Simulation summary

At the PBEsol level, Rb3CsAg2Bi2 (space group Pm) shows an average nearest-neighbor distance at the 14-coordinate Cs site of 4.035 Å.